F₂ on NH-covered TiN(111) (θ = 1 ML NH, next-layer N sites), coverage 1.08 per nm², reacted: split into 2 × F (on Ti), 1 F-F bond opened
functional: rev-vdW-DF2
remark: an idealized termination
minimum F-Ti distance between adsorbate F and surface Ti: 1.84 angstrom

CHF3 adsorbed on chlorinated rutile TiO2(110), with 2.6 terminal Cl and 2.6 bridging Cl per nm², coverage 0.87 per nm², intact
functional: r2SCAN+rVV10
minimum F-Ti distance between adsorbate F and surface Ti: 2.36 angstrom
largest change in d(C–F) from the free to the adsorbed molecule: 0.043 angstrom
largest change in d(C–H) from the free to the adsorbed molecule: -0.002 angstrom

SiF₃I surface species on C54-TiSi₂(131) with Si and Ti in the outermost layer (axis lengths a < b < c)
functional: rev-vdW-DF2
nearest surface Ti distance from adsorbate F: 2.31 angstrom
nearest surface Ti distance from adsorbate I: 2.96 angstrom
maximum F–Si bond distance in the adsorbate: 1.63 angstrom
Si–I bond distance in the adsorbate: 2.46 angstrom